crystal & case & functional & remark & net s spin on the atom (in its PAW sphere) [electrons] & net p spin on the atom (in its PAW sphere) [electrons] \\
\hline
amorphous InGaZnO4 (cooled at 270 K/ps) & O atom (neighbours Ga at 1.79 Å (which has 4 O), Zn at 1.91 Å (4 O), Zn at 1.92 Å (4 O); 2.41 Å from the defect) at interstitial H (charge 0; as H on metal; nearest metals Zn at 1.8 Å, Zn at 2.0 Å, In at 2.3 Å, Ga at 2.7 Å and Ga at 3.1 Å) & r2SCAN & a learned potential made the glass; this form is never the stable one in HSE06 & 0.004 & 0.077 \\